We ran r2SCAN meta-GGA on UNi2Si2 (I4/mmm, no. 139) and found that its density is 9.15 g/cm^3, its energy above the lowest-energy combination of other phases is -95 meV atom⁻¹, its cohesive energy per atom is 5.52 eV atom⁻¹ and its D(EF) is 0.56 per eV per atom.